Simulation summary

- (110)-oriented B2 TiRu surface, 12.9 Å thick film: PBEsol work function φ 4.5 eV
- TiB (Pnma), (001) surface, 6.8 Å film: PBE work function φ 3.6 eV
- (010)-oriented monoclinic ordered Ga0.5Al0.5Sb surface (#8), 11.2 Å thick film: r²SCAN work function φ 4.4 eV
- WTaS3Se, Br-for-Se substitution (Br_{Se}) in a sheet, with 25% bromine: LDA (remark: doubtful) work function φ 5.6 eV
- TaGe2, (0001) film, about 9 Å thick: PBE work function φ 4.5 eV
- MnCo2Pd (P4mm), (110) surface, 7.8 Å film: r²SCAN work function φ 4.5 eV
- (100)-oriented tetragonal Be2CaGe2 surface (#129), 6.0 Å thick film: LDA work function φ 4.4 eV
- monoclinic SnHfS2Se2 (#6), ultrathin sheet, 2 layers thick: LDA (remark: doubtful) work function φ 6.0 eV
- TaSe2, ultrathin sheet: PBEsol work function φ 4.7 eV
- WTaSe4, Fe-for-Ta substitution (Fe_{Ta}) in a sheet, 1/6 substitution: PBE work function φ 5.2 eV
- (110)-oriented MoB-type WB surface, 4.4 Å thick film: LDA work function φ 5.0 eV
- (11-20)-oriented trigonal NbTaC surface (#156), 7.8 Å thick film: r²SCAN work function φ 3.5 eV